Computed values

Task: estimate the r2SCAN+rVV10 result for the reaction O-H* + MoO2Cl2 → O-MoO2Cl* + HCl at a full inhibitor layer of (dimethylamino)trimethylsilane (bound by SiMe3(NMe2) + H* → SiC3H9* + C2H7N; 2.8 per nm²), less one molecule per cell, on amorphous SiO2 with 4.1 OH/nm² (lateral cell area: 1.45 nm²) (remark: not checked against measurements; one patch of a glass that a learned potential made; the slab has a lower form).
Answer: energy of the transition state with respect to the separated reactants 0.29 eV, surface reaction barrier starting from the adsorbed state 0.80 eV, reaction energy from the separated reactants to the adsorbed products -0.15 eV and E(separated products) − E(separated reactants) 0.21 eV

Task: estimate the HSE06 on r2SCAN geometries result for an O atom (neighbours Zn at 1.89 Å (which has 3 O), Zn at 2.01 Å (4 O), Zn at 2.07 Å (4 O), Ga at 2.08 Å (4 O); 2.62 Å from the defect) at an O vacancy (charge +1; the missing O was bonded to 1 Ga and 3 Zn; nearest metals Ga at 1.9 Å, Zn at 2.2 Å, Zn at 2.3 Å, Zn at 2.5 Å and Zn at 3.5 Å) in amorphous Ga-Zn oxide (Ga:Zn = 1:2) (remark: a learned potential made the glass; it may ionize in a larger cell; this form is never the stable one in HSE06).
Answer: Ns↑ − Ns↓ in the atom's PAW sphere 0.013 electrons and p component of the local spin magnetization in the PAW sphere 0.043 electrons

Q: What does rev-vdW-DF2 give for the reaction Ti(CH3)* + H* → Ti* + CH4* on Si-terminated C54-TiSi2(111) (remark: this method puts whole depositions too far uphill)?
A: The surface reaction energy ΔE, each adsorbate in its own cell is -0.01 eV.

Task: estimate the RPBE ΔSCF on r2SCAN+rVV10 geometries result for a C atom (in C9H15Pt; bonded to H, 2 C and Pt; one of 3 alike) of the adsorbed product of the step Pt(MeCp)Me3 → C9H15Pt* + H* (Pt(MeCp)Me3 dissociates at a C-H bond of the ring's methyl) on Ir(111), with a quarter layer of O in fcc hollows (2×2) (coverage 0.98 per nm²) (remark: not checked against measurements; the product may have lower forms).
Answer: core-level C 1s binding-energy shift (relative to C bonded to H, 2 C and Pt in gaseous Pt(MeCp)Me3, 1.43, 1.43 and 2.33 Å from its heavy neighbours, after adding the adsorbate-free surface's work function) 0.12 eV

Task: estimate the DD-PBE0 result for O-vacancy defect in a-In-Ga-Zn-O of metal composition In:Ga:Zn = 1:2:1 (atomic) (Fermi level at the conduction band edge, relative to ½O2) (remark: a learned potential made the glass; not checked against measurements).
Answer: sample-to-sample standard deviation of the sum of the lowest formation energy and the long-range migration barrier, charge state +2 0.33 eV

Task: estimate the transition-state theory on r2SCAN+rVV10 result for the reaction O-H* + Ta(NMe2)5 → O-Ta(NMe2)4* + HNMe2 (Ta(NMe2)5 = pentakis(dimethylamido)tantalum) on amorphous HfO2 with 6.7 OH/nm² (cell footprint 1.19 nm², gas pressure set to 10 Pa) (remark: not checked against measurements; a lower, reacted state exists; an upper limit; one patch of a glass that a learned potential made).
Answer: Ea,des of the gaseous product at 250 °C (Arrhenius) 0.68 eV, log10(A_des / s⁻¹) for the gaseous product at 250 °C 18.6 and common logarithm of k_des in s⁻¹ for the volatile product at 250 °C 12.0

Task: estimate the transition-state theory on r2SCAN+rVV10 result for the reaction O-H* + MoF6 → O-MoF5* + HF on 4H-SiC(0001) with each outermost Si atom capped by a single OH (cell footprint 0.98 nm², gas pressure set to 10 Pa) (remark: this method missed its lab check on sticking probabilities; a higher saddle may lie on the way; an electron probably moves on adsorption; on the hexagonally stacked one of this polytype's two terraces).
Answer: Ea(from adsorbed state, 250 °C) in the Arrhenius rate law 0.17 eV, log10 of the pre-exponential factor for the reaction from the adsorbed state in s⁻¹ at 250 °C 9.9 and log10 of the forward rate constant from the adsorbed state (s⁻¹) at 250 °C 8.3

Task: estimate the HSE06 result for a gallium-for-silicon substitution in β-Si3N4 (charge 0, spin 1/2, about Cs symmetry, nucleus: Si with 4 N at 1.72 to 1.77 Å, 1.77 Å from the atom with the most spin, mean of 2 alike).
Answer: local spin population from Voronoi analysis 0.001 electrons, Ns↑ − Ns↓ in the atom's PAW sphere -0.003 electrons, integrated p spin density inside the atomic PAW sphere -0.007 electrons and integrated d spin density inside the atomic PAW sphere 0.005 electrons

Q: What does r2SCAN give for potassium interstitial migration in hexagonal La2O3 (P-3m1) (path: the lowest for long-range travel within one plane, charge +1) (remark: not checked against measurements)?
A: The Em(ΔV/V0 = -1.5%, hydrostatic strain) is 1.565 eV, the Em(ΔV/V0 = +1.5%, hydrostatic strain) is 1.067 eV, the activation energy for migration under -2% biaxial strain in the (001) plane is 0.692 eV, the activation energy for migration under +2% biaxial strain in the (001) plane is 1.836 eV, the migration energy at -1% strain under uniaxial stress along [100], most favorable orientation is 1.184 eV and the migration energy at +1% strain under uniaxial stress along [100], most favorable orientation is 1.294 eV.

Task: estimate the ωB97X-D3(BJ) result for gaseous OsO3⁺ (doublet, cation of: osmium trioxide).
Answer: q_Hirshfeld(Os) 1.19 e, Hirshfeld atomic charge of each O -0.06 e, unpaired spin population on osmium from Hirshfeld analysis 0.73 and Hirshfeld spin population on each O atom 0.09

Task: estimate the r2SCAN result for an aluminum interstitial in quartz-type GeO2.
Answer: net atomic charge of Al from Bader analysis, defect charge state +3 2.59 e and net atomic charge of Al from Bader analysis, defect charge state +1 2.59 e

Task: estimate the PBE0-D3(BJ)//ωB97X-D3(BJ) result for the gas-phase dissociative electron attachment e⁻ + HfCpMe → HfMe + Cp⁻ (remark: not checked against measurements).
Answer: thermochemical threshold Eth(0 K) 2.65 eV

Q: What does HSE06 give for Si replacing Ga near the interface of an amorphous Al2O3 layer on amorphous InGaZnO4 (2.1 Å into the a-InGaZnO4 from interface 1) (remark: one site in one model; shallow levels aren't counted)?
A: The lowest-formation-energy charge state across the whole amorphous InGaZnO4 band gap is 1 e.

Q: What does r2SCAN+rVV10 give for (La, Ta)-codoped t-ZrO2 (P42/nmc) with dopants on 6.25% and 6.25% of cation sites, respectively (epitaxially strained to the (001) plane of the polar phase at 0% biaxial strain, in its own lowest-energy orientation, single Zr28La2Ta2O64 SQS)?
A: The density ρ is 6.349 g/cc and the effective polar-mode frequency is 189 cm-1.

Task: estimate the rev-vdW-DF2 result for the reaction Ti(N(CH3)2)* → Ti(CH3NCH2)* + H* on Si/Ti-terminated Ti5Si3(0001) (remark: this method puts whole depositions too far uphill; the program warned about an electronic state).
Answer: surface reaction energy ΔE, each adsorbate in its own cell -1.59 eV

Task: estimate the ωB97M-V//ωB97X-D3(BJ) result for gaseous MoCl5(SMe2) (name: pentachloro(dimethyl sulfide)molybdenum) (remark: not checked against measurements; far from the other functionals; a ground state's spin is unsure).
Answer: adiabatic ionization energy 8.82 eV

Task: estimate the ωB97M-V//ωB97X-D3(BJ) result for gaseous TiMe⁻ (anion of: methyltitanium).
Answer: 2S+1 (ground state) 3

Q: What does rev-vdW-DF2 give for the reaction Mo(NH2)(Cp)* + H* → Mo(NH2)* + CpH* on Mo/N-terminated β-Mo2N(001) (remark: this method puts whole depositions too far uphill)?
A: The surface reaction energy ΔE, each adsorbate in its own cell is 0.72 eV.

Q: What does r2SCAN+rVV10//rev-vdW-DF2 give for SiHF3 on the (0001) surface of ruthenium (remark: the same calculation in rev-vdW-DF2 missed its lab check on binding energies)?
A: The ΔG_ads (harmonic approximation, 200 °C, 10 Pa) is 0.76 eV, the ΔG_ads (harmonic approximation, 300 °C, 10 Pa) is 0.97 eV and the ΔG_ads (harmonic approximation, 400 °C, 10 Pa) is 1.18 eV.

Task: estimate the ωB97M-V/SMD//B3LYP-D4 with no outer waters result for the reaction [Ni(H2O)6]²⁺ + C2H7NO ⇌ [Ni(C2H7NO)(H2O)4]²⁺ + 2 H2O in aqueous solution (ligand, in any protonation state: ethanolamine) (remark: this method missed its lab check; the method's mean absolute error on like measurements is 8.1 log units).
Answer: log10 K_assoc at T = 25 °C 8.3 and ΔG° of reaction at 25 °C -47.3 kJ mol⁻¹

Q: What does ωB97X-D3(BJ) give for an intermediate of the gas-phase ligand exchange IrCp(CO)2 + AlCl3 → IrCl(CO)2 + AlCpCl2 (singlet, with both the old and the new bonds)?
A: The S − S(separated reactants) at 298 K and 1 bar is -173.3 J/(mol K) and the Hirshfeld fragment charge (first reactant) is 0.18 e.

Q: What does ωB97X-D3(BJ) give for gaseous Hf(cyclo[NSiH2NHSiH2])(CH3O)3?
A: The dipole moment is 1.02 D.

Task: estimate the PBEsol result for Cu/Rh(111) (single adatom).
Answer: shortest interatomic distance to Rh at the top of the lowest hopping barrier 2.40 Å, Δz from the clean surface's topmost atom, at the saddle point of the hop with the lowest activation energy 1.93 Å, QTAIM (Bader) charge at the saddle point of the lowest-barrier hop 0.18 e and magnitude of the adatom's Hirshfeld spin moment at the transition state of the lowest-barrier hop 0.00 μB

Q: What does r2SCAN+rVV10 give for SiCl4 adsorbed on bare IrO2(110) (coverage 0.83 per nm², intact) (remark: the thin slab distorts; at best metastable, as a reacted form is lower in r2SCAN+rVV10)?
A: The surface deformation energy is 0.13 eV, the ΔE_def of the adsorbate is 0.11 eV, the interaction energy of the deformed adsorbate and surface is -2.01 eV, the adsorption energy contribution from nonlocal vdW correlation is -0.56 eV, the adsorption ΔZPE is 0.03 eV and the highest normal-mode wavenumber of the adsorbate in the harmonic approximation is 658 cm-1.

Task: estimate the DD-PBE0 on HSE06 geometries result for C on Al's site next to N on O's site in α-Al2O3 (R-3c) (charge +1, spin 1/2, about C1 symmetry, nucleus: C with 2 O at 1.31 Å and 1 N at 1.33 Å, part of the defect, 1.33 Å from the atom with the most spin) (remark: this charge is never the stable one).
Answer: isotropic ¹³C hyperfine coupling constant -29.0 MHz, dipolar part of the ¹³C hyperfine interaction, (A∥ − A_iso)/2 2.35 MHz and local spin population from Voronoi analysis 0.009 electrons

Q: What does r2SCAN+rVV10 give for a slab model of the orthorhombic Pca21 ZrO2 (111) surface (free-standing, 4 cation layers) (polar along c, 1×2 lateral cell, O²⁻ excess on the positive face and equal deficit on the negative face, each 1 per 92 Å²) (remark: not checked against measurements)?
A: The surface stress component parallel to the 7.17 Å lattice vector (positive = tensile) is 3.89 N/m, the in-plane surface stress normal to the 7.17 Å lattice vector (positive = tensile) is 2.53 N/m and the shear surface stress along the 7.17 Å cell edge (absolute value) is 0.05 N/m.

Task: estimate the LAK on r2SCAN geometries result for an O atom (bonded to 3 In and 1 Zn; to 3 In without the defect; 3.46 Å from the defect) at an O vacancy (charge 0; the missing O was bonded to 2 In and 1 Ga; nearest metals Ga at 1.8 Å, In at 1.8 Å, In at 2.7 Å, Ga at 2.9 Å and Zn at 3.3 Å) in a-InGaZnO4 (low density, 5.53 g/cc) (remark: such values missed their lab check; a learned potential made the glass).
Answer: ¹⁷O C_Q 1.66 MHz

Task: estimate the rev-vdW-DF2 result for a freestanding single layer of puckered GeS missing two neighboring sulfur atoms from one plane (remark: the same atoms are lower as another defect; such values missed their lab check).
Answer: (0/+) thermodynamic transition level above the valence band edge 0.30 eV, donor ionization energy (0/+) 1.35 eV, (+1/0) charge transition level relative to the vacuum level -4.85 eV, acceptor ionization energy (−/0) 1.51 eV, (−/0) thermodynamic transition level below the conduction band edge 0.14 eV and (0/-1) charge transition level relative to the vacuum level -3.64 eV

Q: What does PBEsol give for TiO2 in the rutile structure with Mg on 1 of the Ti sites and F on 2 of the O sites in 16 formula units (space group Cm, lowest-energy configuration sampled, fully relaxed at zero pressure, a ≤ b in the parent rutile frame) (remark: not checked against measurements; functionals disagree on whether it's polar; the soft mode is very sensitive to the pseudopotentials; the cell is polar, so this may be a frozen ferroelectric's response; undoped rutile TiO2 comes out much too soft; includes local shifts around the defects)?
A: The ionic contribution to the polarization based on formal charges is 3.8 μC/cm2.

Q: What does PBEsol (partly with r2SCAN force constants) + T-matrix and Boltzmann transport give for a zinc-for-aluminum substitution in zinc blende AlAs (q = -1, n_def = 1 × 10²⁰ cm⁻³, no scattering by free carriers) (remark: the same calculation in r2SCAN missed its lab check on dopants that give free carriers; the defect's scattering is probably a little low)?
A: The relative reduction in κph (300 K) is 40 % and the increase in inverse thermal conductivity at 300 K is 9.4 m K/kW.

Q: What does HSE06 on r2SCAN geometries give for a Zn atom (bonded to 4 O; 3.77 Å from the defect) at an O vacancy holding one H (charge +1; as H on metal; the missing O was bonded to 2 Ga and 2 Zn; nearest metals Ga at 1.8 Å, Ga at 2.3 Å, Zn at 2.3 Å, Zn at 2.5 Å and Zn at 3.2 Å) in amorphous 1:3:6 indium-gallium-zinc oxide (remark: such values missed their lab check; a learned potential made the glass)?
A: The QCC C_Q for Zn-67 is 22.9 MHz.

Task: estimate the r2SCAN+rVV10 result for aniline adsorbed on a free monolayer of WS2 (molecular adsorption, coverage 0.72 nm⁻²) (remark: not checked against measurements).
Answer: energy of adsorption, negative when adsorption is favorable -0.63 eV